Simulation summary

We ran hybrid DFT (HSE06) on Hf substituting for Y in β-Y2Si2O7 [C2/m] (1 in 6) (remark: doubtful: it includes the strain energy of another functional's geometry) and found that its substitution energy E_sub is 2.9 eV.

We ran DFT (LDA) on the neutral point defect Bi_Te in orthorhombic In5Bi2Te [No. 42] (32-atom host supercell, chemical potentials taken from the elemental phases) (remark: doubtful: it includes the strain energy of another functional's geometry) and found that its E_form is 0.5 eV.